Computed values

According to PBEsol ΔSCF on r2SCAN+rVV10 geometries, a surface Co atom (bonded to H and 9 Co, and to Si of the adsorbate; 0.1 Å above the adsorbate-free surface's top heavy atom; one of 2 alike) beside the adsorbed product of the step SiH3(NiPr2) → SiH3* + NiPr2* on bare (0001)-oriented cobalt surface (adsorbed at an areal density of 1.19/nm²) (remark: its lab check passed, but had no case like this; its calibration, in a metal, may not carry over; the product may have lower forms; about the mean of a spin-split line) has a Co 2p3/2 binding energy (referenced to the Fermi level, calibrated to one measured line) of 778.31 eV.

According to RPBE ΔSCF on r2SCAN+rVV10 geometries, a surface Co atom (bonded to 7 Si, and to Br and Ti of the adsorbate; 0.3 Å below the adsorbate-free surface's top heavy atom) beside reacted TiBr4 (split into Br3Ti (on Co and Si) and Br (on Co and Si)) on bare CoSi2(111) slab whose topmost trilayer is Si–Co–Si (adsorbed at an areal density of 0.91/nm²) (remark: its lab check passed, but had no case like this; its calibration, in a metal, may not carry over; other products may be lower) has a Co 2p3/2 binding energy (referenced to the Fermi level, calibrated to one measured line) of 778.48 eV.

At the PBEsol ΔSCF on r2SCAN+rVV10 geometries level, a Co atom (in C6H5CoO; bonded to 6 C, and to 2 Ni of the surface) of the adsorbed product of the step CoCp(CO)2 → Co(C5H5)(CO)* + CO* on bare Ni(111) (coverage 1.20 per nm²) (remark: its lab check passed, but had no case like this; its calibration, in a metal, may not carry over; the product may have lower forms; about the mean of a spin-split line; less sure for a transition metal in a compound) shows a Co 2p3/2 binding energy (referenced to the Fermi level, calibrated to one measured line) of 778.62 eV.

At the r2SCAN ΔSCF on r2SCAN+rVV10 geometries level, a Co atom (bonded to 4 C, and to 3 Al of the surface) of intact adsorbed CoCp(CO)2 on bare (111)-oriented aluminum surface (adsorbed at an areal density of 0.91/nm²) (remark: its lab check passed, but had no case like this; partly dissociated, with a bond stretched by over 18%; its calibration, in a metal, may not carry over; less sure for a transition metal in a compound) shows a Co 2p3/2 binding energy (referenced to the Fermi level, calibrated to one measured line) of 779.36 eV.